DFT results

When TiCu$_5$Ag$_3$ (Imm2, no. 44) is calculated with HSE (remark: doubtful: it includes the strain energy of another functional's geometry), the ΔE$_{mix}$ vs. I4/mmm TiCu$_8$ and I4/mmm TiAg$_8$ is 73.14 meV per atom.